interstitial H in amorphous In-Ga-Zn-O with an In:Ga:Zn atomic ratio of 1:3:6, q = +1, O–H group with O–Ga = 1.99 Å, O–Zn = 2.03, 2.15 Å, H···O = 2.54 Å to the next O | DFT-r2SCAN (remark: a learned potential made the glass; this method's wavenumbers just missed their lab check) | harmonic O–H stretch wavenumber 3718 1/cm | bond length d(O-H) 0.969 Å | net charge on H by Bader partitioning 0.59 e
gas-phase abstraction Co(acac)2 + H → Co(CH3C(O)CHC(CH2)O)(acac) + H2, acac: acetylacetonate | transition-state theory with Eckart tunneling on r2SCAN-D4//ωB97X-D3(BJ) (remark: not checked against measurements) | common logarithm of the high-pressure limiting rate coefficient in cm³ molecule⁻¹ s⁻¹ at 100 °C -10.5 | common logarithm of the high-pressure limiting rate coefficient in cm³ molecule⁻¹ s⁻¹ at 200 °C -10.5 | common logarithm of the high-pressure limiting rate coefficient in cm³ molecule⁻¹ s⁻¹ at 300 °C -10.4 | common logarithm of the high-pressure limiting rate coefficient in cm³ molecule⁻¹ s⁻¹ at 400 °C -10.3
gas-phase dissociative electron attachment e⁻ + SnMe2I → SnMeI⁻ + CH3 | r2SCAN-D4//ωB97X-D3(BJ) (remark: not checked against measurements) | thermodynamic threshold (T = 0 K) -0.13 eV
La₇Rh₃ (P6₃mc), structure optimized with r2SCAN | r2SCAN + Boltzmann transport with a constant mean free path (remark: not checked against measurements) | transverse orbital magnetoresistance Δρ/ρ at Bλ = 100 T nm (averaged over three axes) 6.9 % | transverse orbital magnetoresistance Δρ/ρ at Bλ = 1000 T nm (averaged over three axes) 150 % | orbital LMR at B × MFP = 100 T nm (mean of three axes) 2.6 % | orbital LMR at B × MFP = 1000 T nm (mean of three axes) 36 %